Calculated properties

| crystal | symmetry | case | functional | remark | result |
|---|---|---|---|---|---|
| alpha-quartz germanium(IV) oxide | P3121 | Si_Ge defect, charge 0, C2 symmetry, local vibrational mode: the 4th highest of 10, mostly of atoms other than the defect's Si | r²SCAN | may lie within the host's longitudinal optical band | share of the mode's kinetic energy (on an O 1.63 Å from the defect's Si, the higher in share of 2 such) 0.33; share of the mode's kinetic energy (on an O 1.63 Å from the defect's Si, the lower in share of 2 such) 0.23; share of the mode's kinetic energy (on an O 1.62 Å from the defect's Si, the higher in share of 2 such) 0.22; share of the mode's kinetic energy (on an O 1.62 Å from the defect's Si, the lower in share of 2 such) 0.17 |
| rutile TiO2 | P42/mnm | vacancy of O, charge 0, spin 1, about C1 symmetry, nucleus: O with 3 Ti at 1.88 to 1.98 Å, 8.35 Å from the atom with the most spin | r²SCAN on HSE06 geometries | in a test radical the isotropic part was over 25% off the all-electron value | isotropic ¹⁷O hyperfine coupling a 2.26 MHz; axial ¹⁷O hyperfine coupling b (A∥ = a + 2b) -1.25 MHz |
| NH2 adsorbed on Ge(110), with one H on each top Ge atom | - | coverage 0.74 per nm², intact | r²SCAN+rVV10 | at best metastable, as a reacted form is lower in r2SCAN+rVV10; a bond of the surface opens | shortest bond from adsorbate N to surface Ge 1.86 Å; largest change in N-H bond length on adsorption -0.013 Å |
| ferroelectric orthorhombic hafnium(IV) oxide | - | Sc_Hf defect, charge +1, spin 1, about C1 symmetry, nucleus: O with 3 Hf at 2.03 to 2.23 Å, 2.57 Å from the atom with the most spin | PBEsol on HSE06 geometries | a lower, rearranged state exists; the electron may be partly the host's own | isotropic ¹⁷O hyperfine coupling a -4.68 MHz; axial ¹⁷O hyperfine coupling b (A∥ = a + 2b) -9.97 MHz; quadrupole coupling eQVzz/h of ¹⁷O 1.91 MHz; net spin on the atom (in its Voronoi cell) 0.130 electrons |
| decomposition step of surface-bound cyclic CH2CH2CH2CH2CH to cyclic CH2CH2CH2CHCH plus adsorbed H on Hf/N-terminated HfN(100) | - | - | harmonic transition-state theory on optB88-vdW//rev-vdW-DF2 | the same calculation in rev-vdW-DF2 missed its lab check on barriers | log10 of the forward rate constant in s⁻¹ (200 °C) 3.8; log10 of the forward rate constant in s⁻¹ (300 °C) 5.4; log10 of the forward rate constant in s⁻¹ (400 °C) 6.6; log10 of the backward rate constant in s⁻¹ (300 °C, per site at unit coverages) 4.7 |
| cubic Mg3CdTe4 | P-43m | Zr_Mg defect, atomically ordered alloy | DD-RSH-CAM | - | highest stable charge 2 e; lowest stable charge 0.00 e |
| the reaction Mo(cyclo[CCHCHCHCH])(Cp)* → Mo(Cp)* + cyclo[CCHCHCHCH]* on Si-terminated hexagonal MoSi2(10-11) | - | - | RPBE//rev-vdW-DF2 | this method puts whole depositions too far uphill | reaction energy (each species adsorbed separately) -0.30 eV |
| hexagonal titanium diboride (TiB2) | P6/mmm | N_i defect, most favorable site, N coordination: 2 B, host B off-lattice | r²SCAN | - | vibrational energy ħω of N in the fixed host (lowest of three modes) 35 meV; vibrational energy ħω of N in the fixed host (middle of three modes) 48 meV; vibrational energy ħω of N in the fixed host (highest of three modes) 172 meV |
| O on N's site with added H near the interface of Si3N4 on the polar faces of GaN | - | interface 2 (Si3N4 on N-polar GaN(000-1)), 6.0 Å into the GaN | HISS | one site in one model; not checked against measurements | passivation reaction energy (negative if exothermic) exchanging atoms with H2 molecules (Fermi level at mid-gap of GaN) 0.45 eV |
| bare Mo(110) | - | band of the symmetric stretch of H bonded to Mo and Si (mixed with the antisymmetric stretch of H bonded to Mo and Si; 2 modes per cell) at the reacting site after the step SiH2Cl2 → SiH2Cl* + Cl*, 1.1 nm² cell | rev-vdW-DF2 | such values missed their lab check in r2SCAN+rVV10; the product may have lower forms | harmonic wavenumber (intensity-weighted mean) 1486 cm-1 |
| low-cristobalite SiO2(101) with 4.9 OCH3 per square nanometre | - | etch step (*O)3Si(OCH3) + HCl(g) → (*O)2SiCl(OCH3) + *OH (HCl breaking the Si-O back bond), periodic slab with a lateral area of 1.63 nm² | RPBE//r²SCAN+rVV10 | not checked against measurements | adsorption energy before reaction (negative if bound) 0.00 eV; reaction energy (from the separated reactants to the product) 2.02 eV; reaction energy (from the separated reactants to the product, at the best site found) 0.96 eV |
| AlH2Cl adsorbed on the Al/Ru termination of RuAl(110) | - | - | r²SCAN+rVV10//rev-vdW-DF2 | the same calculation in rev-vdW-DF2 missed its lab check; the slab's lower magnetic state isn't used | adsorption energy (negative if bound) -4.35 eV; formation energy (against Al(s), HCl(g) and H2(g)) -4.44 eV |